MgCdZnO$_3$ [P3m1], (11$\bar{2}$0)-oriented surface, 4.7 Å film by r²SCAN → EA 4.05 eV
ordered NiSi$_{0.5}$Ge$_{0.5}$ [Pmc2$_1$], (110)-oriented surface, 8.7 Å film by PBEsol → specific surface energy 1.62 J/m²
ordered Hf$_{0.75}$Zr$_{0.25}$Se$_2$ [P$\bar{3}$m1] by rSCAN (remark: doubtful: it includes the strain energy of another functional's geometry) → excess enthalpy over a mechanical mixture of P$\bar{3}$m1 HfSe$_2$ and P$\bar{3}$m1 ZrSe$_2$ 0.352 meV per atom
InGaO$_3$ [R$\bar{3}$] by HSE06@PBE → calculated largest energy gap near the Fermi level 3.286 eV, calculated highest occupied to lowest unoccupied eigenvalue gap 3.286 eV [observed: InGaO3 (β-Ga2O3 type, C2/m): band gap = 3.3 eV (approximate)]